Task: estimate the mBEEF result for α-Y2NCl3 (remark: doubtful: it includes the strain energy of another functional's geometry).
Answer: ΔHf -2.4 eV/atom

Q: What does DFT-LDA give for a 2D sheet of 2H-MoSSe [P6_3mc] (1-layer-thick film) (remark: doubtful: it includes the strain energy of another functional's geometry)?
A: The ΔHf is -0.9 eV/atom.

Q: What does MACE-MPA-0 (machine-learned potential) give for orthorhombic OsSi2 (osmium disilicide) [Cmce]?
A: The ΔHf is -0.4 eV/atom.
In the lab, OsSi2 (Cmce) shows a formation enthalpy of -114.7 kJ/mol.

Task: estimate the vdW-DF2 result for monoclinic TiZr2TaSe8 [P2/m].
Answer: ΔHf -1.1 eV/atom

Q: What does DFT-LDA give for SrCaPdNiAs4 [P1] (remark: doubtful: it includes the strain energy of another functional's geometry)?
A: The ΔHf is -0.8 eV/atom.

Task: estimate the DFT-LDA result for orthorhombic KSnH [Ama2] (remark: doubtful: it includes the strain energy of another functional's geometry).
Answer: ΔHf -0.2 eV/atom

Task: estimate the SevenNet-l3i5 (machine-learned potential) result for Sc3ZnAl2 [P4/mmm] (remark: doubtful: it relaxed to a cell whose proportions differ from the given one's by over 8%).
Answer: ΔHf -0.5 eV/atom

Q: What does DFT (PBEsol) give for monoclinic ordered Ba2AuS2Br0.5Cl0.5 [P2/m]?
A: The ΔHf is -1.6 eV/atom.

Task: estimate the PET-OMat-S (machine-learned potential) result for LaRu2Ge2 [I4/mmm].
Answer: ΔHf -0.7 eV/atom

Task: estimate the DFT-LDA result for rhombohedral ordered Ga0.8Al0.2As0.8Sb0.2 [R3m] (remark: doubtful: it includes the strain energy of another functional's geometry).
Answer: ΔHf -0.3 eV/atom

Task: estimate the hybrid DFT (HSE06) result for tetragonal ZrTi2Pd4Sb4 [I-42m].
Answer: ΔHf -0.8 eV/atom

Task: estimate the DFT (r2SCAN) result for rhombohedral ZrBr2 (zirconium(II) bromide) [R-3].
Answer: ΔHf -1.6 eV/atom
In experiments on ZrBr2 (phase not stated), the formation enthalpy is -410 kJ/mol.

Q: What does r2SCAN+D3(BJ) give for monoclinic InRhBr6 [C2]?
A: The ΔHf is -1.0 eV/atom.

Q: What does TM give for orthorhombic RuCo2NiRh2Al6 [Pmm2] (remark: doubtful: it includes the strain energy of another functional's geometry)?
A: The ΔHf is -0.8 eV/atom.

Task: estimate the SCAN result for triclinic SrBi2HfSO5 [P1] (remark: doubtful: it includes the strain energy of another functional's geometry).
Answer: ΔHf -2.2 eV/atom

Task: estimate the DFT-LDA result for tetragonal YCuBi2 [P4/nmm] (remark: doubtful: it includes the strain energy of another functional's geometry).
Answer: ΔHf -0.5 eV/atom

Task: estimate the DFT (r2SCAN) result for tetragonal LaPt4Au8 [I4/mmm].
Answer: ΔHf -0.3 eV/atom

Q: What does DFT (r2SCAN) give for orthorhombic Zr3NiO [Cmcm]?
A: The ΔHf is -1.4 eV/atom.

Task: estimate the DFT (r2SCAN) result for orthorhombic Lu2TiO5 [Cmcm].
Answer: ΔHf -3.6 eV/atom

Q: What does SCAN+rVV10 give for monoclinic MnPtSeS3 [Pm] (remark: not the ground state)?
A: The ΔHf is -0.6 eV/atom.

Task: estimate the SOGGA result for trigonal RbNiInCl6 [P312] (remark: doubtful: it includes the strain energy of another functional's geometry).
Answer: ΔHf -1.2 eV/atom

Task: estimate the GAM result for a 2D sheet of monoclinic AlBiSe [P2_1/m] (1-layer-thick film) (remark: doubtful: it includes the strain energy of another functional's geometry).
Answer: ΔHf 0.0 eV/atom

Task: estimate the hybrid DFT (HSE06) result for orthorhombic Hf3Pd4Si4 [Immm].
Answer: ΔHf -1.0 eV/atom

Task: estimate the rev-vdW-DF2 result for a 2D sheet of 1T-tantalum(IV) sulfide (1-layer-thick film).
Answer: ΔHf -1.1 eV/atom

Task: estimate the DFT (r2SCAN) result for Fe2MnSnN [P4/mmm] (remark: doubtful).
Answer: ΔHf 0.0 eV/atom

Task: estimate the r2SCAN+D3(BJ) result for KAlSeTe [I212121] (remark: doubtful: it includes the strain energy of another functional's geometry).
Answer: ΔHf -1.1 eV/atom

Q: What does DFT (r2SCAN) give for CaMgIn [P-62m]?
A: The ΔHf is -0.4 eV/atom.

Q: What does DFT-LDA give for rhombohedral Ti4CrN5 [R-3m] (remark: doubtful: it includes the strain energy of another functional's geometry)?
A: The ΔHf is -1.8 eV/atom.

Task: estimate the SCAN result for monoclinic GaGe3C3N [Pm] (remark: doubtful: it includes the strain energy of another functional's geometry).
Answer: ΔHf 0.2 eV/atom

Task: estimate the SOGGA result for tetragonal Y2ZrSb3 [I4/mmm] (remark: doubtful: it includes the strain energy of another functional's geometry).
Answer: ΔHf -1.0 eV/atom

Task: estimate the SG4 result for BaSrAu3 [Amm2] (remark: doubtful: it includes the strain energy of another functional's geometry).
Answer: ΔHf -0.6 eV/atom

Task: estimate the hybrid DFT (HSE06) result for tetragonal Cu2PtNiAl4 [P4/mmm].
Answer: ΔHf -0.6 eV/atom